La–Ge co-doped polar o-phase Hf₀.₅Zr₀.₅O₂ (Pca2_1) with La on 6.25% and Ge on 3.12% of cation sites, compensated by vacancies on 1.56% of O sites, stress-free, one SQS (Zr₁₅Hf₁₄La₂GeO₆₃), homogeneous switching, polar layers become spacers and spacers become polar
functional: DFT-LDA
remark: not checked against measurements; includes an atom's hop to another site
switching barrier: 27.6 meV per formula unit
energy of the reversed state relative to the start, with the dopants left in place: -7.3 meV per formula unit
spontaneous polarization (half the charge switched along c): 50.2 μC/cm²

polar orthorhombic (Pca21) HfO₂, (001) orientation, +3% biaxial strain, uniform P reversal, SA pathway (O across the cation planes) via Pbcm
functional: DFT-LDA
remark: not checked against measurements
switching barrier: 154.5 meV per formula unit
spontaneous polarization (half the charge switched along c): 70.4 μC/cm²

polar orthorhombic HfO₂ (space group 29) with cation-site Yb at 12.5% and compensating O vacancies on 3.12% of the O sublattice, fully relaxed, one Hf₂₈Yb₄O₆₂ SQS, uniform switching through the tetragonal P4_2/nmc structure
functional: r²SCAN
remark: not checked against measurements
switching barrier: 41.2 meV per formula unit
energy of the reversed state relative to the start, with the dopants left in place: 32.5 meV per formula unit
spontaneous polarization (half the charge switched along c): 38.2 μC/cm²

Ti-doped polar orthorhombic HfO₂ (Pca2₁) with Ti on 6.25% of cation sites, -1% biaxially strained (111) film, disorder represented by a single Hf₃₀Ti₂O₆₄ SQS, concerted polarization flip along the tetragonal pathway
functional: HSE06 on r²SCAN+rVV10 geometries
remark: not checked against measurements; the tetragonal structure is distorted
switching barrier: 61.1 meV per formula unit

silicon-doped wurtzite Al₀.₇₅Sc₀.₂₅N (6.25% of the cation sites) with 2.08% compensating cation vacancies, stress-free, single Al₃₂Sc₁₂Si₃N₄₈ special quasirandom structure, lowest-barrier path found without constraints for polarization reversal in 48 formula units
functional: HSE06 on r²SCAN+rVV10 geometries
remark: not checked against measurements
switching barrier: 65.8 meV per formula unit

polar orthorhombic ZrO₂ (space group 29) with cation-site Y at 6.25% and compensating O vacancies on 1.56% of the O sublattice, stress-free, single Zr₃₀Y₂O₆₃ special quasirandom structure, lowest-barrier path found without constraints for polarization reversal in 32 formula units
functional: GGA-PBEsol
remark: not checked against measurements
switching barrier: 26.8 meV per formula unit

Ti-doped polar orthorhombic Hf₀.₅Zr₀.₅O₂ (Pca2₁) with Ti on 6.25% of cation sites, (001) film, -1% biaxial strain, Hf₁₅Zr₁₅Ti₂O₆₄ SQS cell, homogeneous polarization switching with polar and spacer layers interchanged
functional: DFT-LDA
remark: not checked against measurements
switching barrier: 59.7 meV per formula unit
energy of the reversed state relative to the start, with the dopants left in place: 0.0 meV per formula unit
spontaneous polarization (half the charge switched along c): 60.3 μC/cm²

polar orthorhombic (Pca21) Hf0.5Zr0.5O2 with La on 6.25% of the cation sites and compensating vacancies on 1.56% of the O sites, (001) film at 0% biaxial strain, one quasi-random Hf15Zr15La2O63 cell, uniform polarization reversal with the polar and spacer layers swapping roles
functional: HSE06 on r²SCAN+rVV10 geometries
remark: not checked against measurements; the band's highest image may be no saddle
switching barrier: 49.4 meV per formula unit

GaN (wurtzite), Mg content 8.33% and Nb content 4.17% of cation sites, stress-free, single Ga₄₂Mg₄Nb₂N₄₈ special quasirandom structure, lowest-barrier path found without constraints for polarization reversal in 48 formula units
functional: DFT-LDA
remark: not checked against measurements
switching barrier: 110.9 meV per formula unit

polar orthorhombic HfO₂ (space group 29) with cation-site Mn at 3.12% and compensating O vacancies on 1.56% of the O sublattice, fully relaxed, one Hf₃₁MnO₆₃ SQS, uniform switching through the tetragonal P4_2/nmc structure
functional: GGA-PBEsol
remark: not checked against measurements
switching barrier: 66.5 meV per formula unit
energy of the reversed state relative to the start, with the dopants left in place: 10.3 meV per formula unit
spontaneous polarization (half the charge switched along c): 50.6 μC/cm²

polar orthorhombic (Pca21) ZrO₂, film orientation (001), -3% biaxial strain, lowest unconstrained path located for switching 32 formula units
functional: GGA-PBEsol
remark: not checked against measurements; the path passes a structure below both polar states
switching barrier: 27.2 meV per formula unit

polar orthorhombic Hf₀.₅Zr₀.₅O₂ (space group 29) with cation-site Sc at 6.25% and compensating O vacancies on 1.56% of the O sublattice, -3% biaxially strained (001) film, disorder represented by a single Hf₁₅Zr₁₅Sc₂O₆₃ SQS, concerted polarization flip along the tetragonal pathway
functional: GGA-PBEsol
remark: not checked against measurements
switching barrier: 44.3 meV per formula unit
energy of the reversed state relative to the start, with the dopants left in place: 6.5 meV per formula unit
spontaneous polarization (half the charge switched along c): 59.2 μC/cm²

Ta,N-codoped polar orthorhombic ZrO₂ (Pca2₁) with Ta on 12.5% of cation sites and N on 6.25% of anion sites, fully relaxed, one Zr₂₈Ta₄O₆₀N₄ SQS, uniform switching through the tetragonal P4_2/nmc structure
functional: GGA-PBEsol
remark: not checked against measurements
switching barrier: 48.6 meV per formula unit
energy of the reversed state relative to the start, with the dopants left in place: 0.9 meV per formula unit
spontaneous polarization (half the charge switched along c): 55.0 μC/cm²

Be-doped wurtzite ZnO with Be on 4.17% of cation sites, stress-free, single Zn₄₆Be₂O₄₈ special quasirandom structure, lowest-barrier path found without constraints for polarization reversal in 48 formula units
functional: DFT-LDA
remark: not checked against measurements
switching barrier: 62.3 meV per formula unit

polar orthorhombic (Pca21) Hf0.5Zr0.5O2 with Gd on 6.25% of the cation sites and compensating vacancies on 1.56% of the O sites, (111) film at 0% biaxial strain, one quasi-random Hf15Zr15Gd2O63 cell, uniform polarization reversal with oxygen crossing the cation planes, through Pbcm
functional: HSE06 on r²SCAN+rVV10 geometries
remark: not checked against measurements
switching barrier: 171.2 meV per formula unit

polar orthorhombic Hf₀.₅Zr₀.₅O₂ (space group 29) with cation-site Al at 6.25% and compensating O vacancies on 1.56% of the O sublattice, (001) film under 0% biaxial strain, one quasirandom Hf₁₅Zr₁₅Al₂O₆₃ supercell, lowest of the unconstrained polarization-reversal paths found, 32 f.u. reversed
functional: GGA-PBEsol
remark: not checked against measurements; the saddle is unconfirmed
switching barrier: 22.2 meV per formula unit

Ge-doped polar orthorhombic ZrO₂ (Pca2₁) with Ge on 6.25% of cation sites, (001) film, -3% biaxial strain, Zr₃₀Ge₂O₆₄ SQS cell, homogeneous polarization switching with polar and spacer layers interchanged
functional: GGA-PBEsol
remark: not checked against measurements
switching barrier: 24.2 meV per formula unit
energy of the reversed state relative to the start, with the dopants left in place: 0.0 meV per formula unit
spontaneous polarization (half the charge switched along c): 56.1 μC/cm²

polar orthorhombic (Pca21) Hf₀.₅Zr₀.₅O₂, (111) film, -3% biaxial strain, Hf₁₆Zr₁₆O₆₄ SQS cell, homogeneous polarization switching via Pbcm with O crossing the cation planes
functional: r²SCAN+rVV10
remark: not checked against measurements
switching barrier: 114.7 meV per formula unit
spontaneous polarization (half the charge switched along c): 64.4 μC/cm²
spontaneous polarization (normal to the film): 38.9 μC/cm²

wurtzite GaN with Zr on 18.8% of the cation sites and compensating vacancies on 6.25% of the cation sites, stress-free, one quasi-random Ga36Zr9N48 cell, lowest unconstrained path found for polarization reversal in 48 formula units
functional: r²SCAN+rVV10
remark: not checked against measurements
switching barrier: 78.9 meV per formula unit

Zr-doped polar orthorhombic HfO₂ (Pca2₁) with Zr on 25% of cation sites, zero stress, one Hf₂₄Zr₈O₆₄ SQS supercell, coherent switching, oxygen moving across the cation planes, Pbcm pathway
functional: HSE06 on r²SCAN+rVV10 geometries
remark: not checked against measurements
switching barrier: 190.8 meV per formula unit

hafnium-doped wurtzite GaN (6.25% of the cation sites) with 2.08% compensating cation vacancies, fully relaxed, one Ga₄₄Hf₃N₄₈ SQS, uniform switching through the layered hexagonal (P6_3/mmc) structure
functional: GGA-PBEsol
remark: not checked against measurements
switching barrier: 361.9 meV per formula unit
energy of the reversed state relative to the start, with the dopants left in place: 2.0 meV per formula unit
spontaneous polarization (half the charge switched along c): 127.8 μC/cm²

B-doped wurtzite GaN with B on 16.7% of cation sites, (0001)-oriented film at +1% epitaxial strain, biaxial, one Ga₄₀B₈N₄₈ special quasirandom structure, uniform switching through the hexagonal layered (h-BN-type) phase
functional: DFT-LDA
remark: not checked against measurements
switching barrier: 413.9 meV per formula unit
energy of the reversed state relative to the start, with the dopants left in place: 2.5 meV per formula unit

B-doped wurtzite GaN with B on 4.17% of cation sites, (0001)-oriented film at -3% epitaxial strain, biaxial, one Ga₄₆B₂N₄₈ special quasirandom structure, uniform switching through the hexagonal layered (h-BN-type) phase
functional: DFT-LDA
remark: not checked against measurements
switching barrier: 651.2 meV per formula unit
energy of the reversed state relative to the start, with the dopants left in place: 0.0 meV per formula unit

germanium-doped wurtzite Zn₀.₆₇Mg₀.₃₃O (2.08% of the cation sites) with 2.08% compensating cation vacancies, stress-free, single Zn₃₀Mg₁₆GeO₄₈ special quasirandom structure, lowest-barrier path found without constraints for polarization reversal in 48 formula units
functional: GGA-PBEsol
remark: not checked against measurements
switching barrier: 39.8 meV per formula unit

polar orthorhombic ZrO₂ (space group 29) with cation-site Ga at 6.25% and compensating O vacancies on 1.56% of the O sublattice, zero stress, one Zr₃₀Ga₂O₆₃ SQS supercell, coherent switching, oxygen moving across the cation planes, Pbcm pathway
functional: r²SCAN+rVV10
remark: not checked against measurements
switching barrier: 124.1 meV per formula unit
energy of the reversed state relative to the start, with the dopants left in place: 9.9 meV per formula unit
spontaneous polarization (half the charge switched along c): 71.8 μC/cm²

Ti-doped polar orthorhombic ZrO₂ (Pca2₁) with Ti on 6.25% of cation sites, (001) film, -1% biaxial strain, Zr₃₀Ti₂O₆₄ SQS cell, homogeneous polarization switching via Pbcm with O crossing the cation planes
functional: r²SCAN
remark: not checked against measurements
switching barrier: 125.4 meV per formula unit
energy of the reversed state relative to the start, with the dopants left in place: 0.1 meV per formula unit
spontaneous polarization (half the charge switched along c): 68.0 μC/cm²

polar orthorhombic (Pca21) HfO2 with La on 6.25% of the cation sites, Ce on 3.12% of the cation sites and compensating vacancies on 1.56% of the O sites, stress-free, one quasi-random Hf29La2CeO63 cell, uniform polarization reversal with the polar and spacer layers swapping roles
functional: r²SCAN
remark: not checked against measurements; another path to the same state is lower
switching barrier: 57.6 meV per formula unit

polar orthorhombic HfO₂ with both Sn substitution (6.25% of cation sites) and uncompensated O-site vacancies (1.56% of O sites), zero stress, one Hf₃₀Sn₂O₆₃ SQS supercell, coherent switching, oxygen moving across the cation planes, Pbcm pathway
functional: r²SCAN+rVV10
remark: not checked against measurements
switching barrier: 155.4 meV per formula unit
energy of the reversed state relative to the start, with the dopants left in place: 0.1 meV per formula unit
spontaneous polarization (half the charge switched along c): 68.2 μC/cm²

In-doped wurtzite AlN with In on 33.3% of cation sites, (0001) film under +1% biaxial strain, one quasirandom Al₃₂In₁₆N₄₈ supercell, lowest of the unconstrained polarization-reversal paths found, 48 f.u. reversed
functional: r²SCAN+rVV10
remark: not checked against measurements
switching barrier: 88.6 meV per formula unit

B-doped wurtzite Al₀.₆₇Sc₀.₃₃N with B on 2.08% of cation sites, stress-free, single Al₃₁Sc₁₆BN₄₈ special quasirandom structure, lowest-barrier path found without constraints for polarization reversal in 48 formula units
functional: HSE06 on r²SCAN+rVV10 geometries
remark: not checked against measurements
switching barrier: 51.5 meV per formula unit

La–Al co-doped polar o-phase HfO₂ (Pca2_1) with La on 3.12% and Al on 3.12% of cation sites, compensated by vacancies on 1.56% of O sites, stress-free, one SQS (Hf₃₀LaAlO₆₃), homogeneous switching, polar layers become spacers and spacers become polar
functional: HSE06 on r²SCAN+rVV10 geometries
remark: not checked against measurements; may be too low, as this method's own top may lie elsewhere; another path to the same state is lower
switching barrier: 39.2 meV per formula unit

polar orthorhombic ZrO₂ (space group 29) with cation-site Gd at 6.25% and compensating O vacancies on 1.56% of the O sublattice, fully relaxed, one Zr₃₀Gd₂O₆₃ SQS, uniform switching through the tetragonal P4_2/nmc structure
functional: r²SCAN
remark: not checked against measurements
switching barrier: 27.2 meV per formula unit
energy of the reversed state relative to the start, with the dopants left in place: 15.0 meV per formula unit
spontaneous polarization (half the charge switched along c): 46.1 μC/cm²